formula & case & method & remark & Zr-91 spin-dipolar hyperfine constant A_dip (A∥ = A_iso + 2A_dip) [MHz] \\
\hline
monoclinic ZrO2 & scandium-vacancy pair (Sc_Zr–V_O), charge 0, spin 1/2, on the O site with 3 Zr at a mean 2.09 Å, about C1 symmetry, nucleus: Zr with 6 O at 2.04 to 2.26 Å, 3.45 Å from the atom with the most spin & HSE06 hybrid DFT & hardly checked against measurements for such a metal; the orbital term is left out, and may be large; the isotropic part lacks core polarization & -11.4 \\